Computed values

When Sb on Se's site in free-standing monolayer 1T-SnSe2 is calculated with HSE (remark: such sites, shapes and spins missed their lab check), the Sb atom height h relative to the outer atomic plane of the sheet at charge +1 is 0.36 Å, the atomic charge of Sb by Bader partitioning, total charge +1 is 0.60 e, the total spin moment, charge state -1 is 0.0 μB, the d_NN(Sb–Sn), q = -1 is 2.84 Å and the atomic charge of Sb by Bader partitioning, total charge -1 is -0.08 e.